Simulation summary

compound & system & method & remark & Fermi contact term of the ⁶⁹Ga nucleus [MHz] & principal value of A(⁶⁹Ga) with the smallest magnitude [MHz] & ⁶⁹Ga hyperfine coupling A$_{yy}$ (intermediate-magnitude principal value) [MHz] & ⁶⁹Ga hyperfine principal value (largest in magnitude) [MHz] \\
\hline
amorphous oxide of Ga and Zn in the atomic ratio 5:1 & Ga atom (neighbours O at 1.87, 1.89, 1.89 and 1.96 Å; H at 1.74 Å; nearest metal Ga at 2.87 Å; 1.74 Å from the defect) at an O vacancy holding one H (charge 0; as H on metal; the missing O was bonded to 3 Ga; nearest metals Ga at 1.6 Å, Ga at 1.8 Å, Ga at 2.3 Å, Ga at 3.4 Å and Ga at 3.5 Å) & LAK on r²SCAN geometries & not checked against measurements; a learned potential made the glass; the isotropic part lacks core polarization; this form is never the stable one in HSE06 & 184 & 173 & 174 & 204 \\
non-crystalline Ga$_2$O$_3$ & Ga atom (neighbours O at 1.86, 1.86, 1.89 and 1.90 Å; nearest metal Ga at 2.90 Å; 2.35 Å from the defect) at interstitial H (charge 0; as a hydroxyl; nearest metals Ga at 2.4 Å, Ga at 2.6 Å, Ga at 2.6 Å, Ga at 3.2 Å and Ga at 3.2 Å) & LAK on r²SCAN geometries & not checked against measurements; a learned potential made the glass; the isotropic part lacks core polarization; this form is never the stable one in HSE06 & 58.9 & 56.4 & 57.7 & 62.7 \\